DFT results

harmonic transition-state theory on optB88-vdW//rev-vdW-DF2 predicts that the reaction Al(CH3CH(CH2)CH3)2* + CuCl* → Al(CH3CH(CH2)CH3)2Cl* + Cu* on Al/Cu-terminated θ-CuAl2(101) (remark: the same calculation in rev-vdW-DF2 missed its lab check on barriers; the saddle is only one stage's, and another may be higher; DFT didn't follow the whole path) has a log10 of the forward rate constant in site⁻¹ s⁻¹ at 200 °C and unit coverages of 11.6, a log10 of the forward rate constant in site⁻¹ s⁻¹ at 300 °C and unit coverages of 11.6, a log10 of the forward rate constant in site⁻¹ s⁻¹ at 400 °C and unit coverages of 11.6 and a log10(k_rev/s⁻¹) at 300 °C, per site at unit coverages of 10.2. DD-r2SCAN predicts that the Mg vacancy (V_Mg) in magnesia (spin magnetic moments of 3 and 2 μB in charge states +1 and 0, respectively) (remark: such values missed their lab check) has a reorganization energy in charge state +1, from the optimized geometry of charge state 0 of 1.29 eV, a SHR in charge state +1, from the geometry of charge state 0 of 20, a ħω_eff, charge state q = +1, along the +1/0 configuration coordinate of 56 meV, a reorganization energy in charge state 0, from the optimized geometry of charge state +1 of 1.41 eV, a SHR in charge state 0, from the geometry of charge state +1 of 21 and a ħω_eff, charge state q = 0, along the +1/0 configuration coordinate of 62 meV.